DFT results

## YGaAl$_{2}$N$_{4}$ [P3m1], neutral N vacancy defect (v$_\text{N}$) (next to 1 Al), 32-atom host supercell, chemical potentials taken from the elemental phases
DFT-PBE results
defect formation enthalpy ΔH$_{f}$: 3.34 eV

## Ge3C [P-6m2], neutral C vacancy, 32-atom cell, Ge-rich
DFT (r2SCAN) results
defect formation enthalpy ΔH$_{f}$: 2.40 eV

## ordered InSb$_{0.5}$As$_{0.25}$P$_{0.25}$ [P$\bar{4}$2m], neutral P-on-Sb antisite (P$_\text{Sb}$), 32-atom host supercell, chemical potentials taken from the elemental phases
DFT (LDA) results
remark: doubtful: it includes the strain energy of another functional's geometry
defect formation enthalpy ΔH$_{f}$: 0.16 eV

## RhPtO$_{4}$ [Cmmm], neutral Rh vacancy defect (v$_\text{Rh}$), 24-atom host supercell, chemical potentials taken from the elemental phases
SevenNet-l3i5 (machine-learned potential) results
defect formation enthalpy ΔH$_{f}$: 4.80 eV

## ordered Sc$_{0.5}$In$_{0.5}$N [R$\bar{3}$m], neutral N vacancy defect (v$_\text{N}$) (next to 6 In), 32-atom host supercell, chemical potentials taken from the elemental phases
PET-MAD-S 1.6 (machine-learned potential) results
defect formation enthalpy ΔH$_{f}$: 1.63 eV

## ordered Sn$_{0.5}$Ge$_{0.25}$Si$_{0.25}$O$_{2}$ [P2/m], neutral Sn-on-Si antisite (Sn$_\text{Si}$), 48-atom host supercell, chemical potentials taken from the elemental phases
revTPSS results
remark: doubtful: it includes the strain energy of another functional's geometry
defect formation enthalpy ΔH$_{f}$: 2.59 eV

## MgSb$_{2}$O$_{6}$ [P4$_{2}$/mnm], neutral Sb-on-Mg antisite (Sb$_\text{Mg}$), 36-atom host supercell, chemical potentials taken from the elemental phases
DFT (LDA) results
remark: doubtful: it includes the strain energy of another functional's geometry
defect formation enthalpy ΔH$_{f}$: 5.94 eV

## ordered Ga$_{2.5}$Al$_{0.5}$N$_{2}$As [P3m1], neutral Al interstitial (Al$_\text{i}$), 36-atom host supercell, chemical potentials taken from the elemental phases
DFT (LDA) results
remark: doubtful: it includes the strain energy of another functional's geometry
defect formation enthalpy ΔH$_{f}$: 0.40 eV

## B$_{2}$AsSb [R3m], neutral B vacancy defect (v$_\text{B}$) (next to 3 As and 1 Sb), 28-atom host supercell, chemical potentials taken from the elemental phases
PET-OMat-S (machine-learned potential) results
defect formation enthalpy ΔH$_{f}$: 1.12 eV

## Hf2Zr4CN5 [P3m1], neutral N vacancy (site 5 of 5), 36-atom cell, from the pure elements
PET-MAD-S 1.6 (machine-learned potential) results
defect formation enthalpy ΔH$_{f}$: 2.92 eV

## TiNbRu$_{2}$ [P4/mmm], neutral Ti vacancy defect (v$_\text{Ti}$), 32-atom host supercell, chemical potentials taken from the elemental phases
DFT-PBEsol results
defect formation enthalpy ΔH$_{f}$: 2.10 eV

## ordered Sn$_{0.0625}$Ge$_{0.0625}$Si$_{0.875}$ [P$\bar{4}$2m], neutral Si vacancy defect (v$_\text{Si}$) (site 5 of 5), 32-atom host supercell, chemical potentials taken from the elemental phases
DFT-PBE results
remark: doubtful: it includes the strain energy of another functional's geometry
defect formation enthalpy ΔH$_{f}$: 3.28 eV

## MoN [P6$_{3}$/mmc], neutral N vacancy defect (v$_\text{N}$), 32-atom host supercell, Mo-rich regime
DFT-PBE results
remark: doubtful: it includes the strain energy of another functional's geometry
defect formation enthalpy ΔH$_{f}$: 0.30 eV

## sellaite (MgF$_{2}$), neutral F vacancy defect (v$_\text{F}$), 24-atom host supercell, Mg-rich regime
DFT (r2SCAN) results
remark: doubtful: it includes the strain energy of another functional's geometry
defect formation enthalpy ΔH$_{f}$: 1.55 eV

## CaCd$_{2}$As$_{2}$ [P$\bar{3}$m1], neutral Cd-on-As antisite (Cd$_\text{As}$), 30-atom host supercell, chemical potentials taken from the elemental phases
DFT-PBE results
remark: doubtful
defect formation enthalpy ΔH$_{f}$: 2.44 eV

## Heusler MnNi$_{2}$Si, neutral Si vacancy defect (v$_\text{Si}$), 32-atom host supercell, chemical potentials taken from the elemental phases
DFT-PBEsol results
defect formation enthalpy ΔH$_{f}$: 3.04 eV